DFT results

[ωB97M-V//ωB97X-D3(BJ)] gas-phase dissociation ZnEtI⁺ → ZnEt⁺ + I (remark: not checked against measurements): dissociation energy at 0 K = 1.24 eV
[ωB97M-V//ωB97X-D3(BJ)] gas-phase reaction InH3(CO)⁻ → InH2(CO) + H⁻ (remark: not checked against measurements): dissociation energy at 0 K = 2.90 eV
[ωB97M-V//ωB97X-D3(BJ)] gas-phase dissociation HfCl3(NEtMe)⁺ → HfCl3 + NEtMe⁺ (rearranged) (remark: not checked against measurements): dissociation energy at 0 K = 0.97 eV
[ωB97M-V//ωB97X-D3(BJ)] the gas-phase dissociation AlCl2(Me-amd)⁻ → AlCl2⁻ + Me-amd, Me-amd: N,N'-dimethylacetamidinato (remark: not checked against measurements; the ion is at best metastable; a dipole-bound anion wouldn't show in this basis): dissociation energy at 0 K = 2.84 eV
[ωB97M-V//ωB97X-D3(BJ)] gas-phase dissociation Rh(MeCp)(CO)2⁻ → Rh(MeCp)(CO)⁻ + CO (remark: not checked against measurements): dissociation energy at 0 K = 1.16 eV
[ωB97M-V//ωB97X-D3(BJ)] gas-phase decomposition of the Fe(PF3)2⁻ anion to PF3⁻ and neutral Fe(PF3) (remark: not checked against measurements; a ground state's spin is unsure): dissociation energy at 0 K = 2.84 eV
[ωB97M-V//ωB97X-D3(BJ)] gas-phase dissociation Rh(acac)(cod)⁻ → Rh(acac)⁻ + cod, acac: acetylacetonato, cod: 1,5-cyclooctadiene (remark: not checked against measurements; a ground state's spin is unsure; spin-contaminated; the ion is at best metastable): dissociation energy at 0 K = 2.96 eV
[ωB97M-V//ωB97X-D3(BJ)] the gas-phase dissociation Al(O)H⁻ → AlO + H⁻ (remark: not checked against measurements): dissociation energy at 0 K = 3.26 eV